formula  symmetry  method  remark  energy of mixing from TiS2 and ZrS2 in the Fd-3m structure [meV/atom]
ordered Zr0.5Ti0.5S2  Imma, No. 74  SevenNet-0 (machine-learned potential)  doubtful: the cell and its end members may not have kept one structure  14.75
ordered Zr0.25Ti0.75S2  R-3m, No. 166  DFT-HSE06  doubtful: the cell and its end members may not have kept one structure  9.051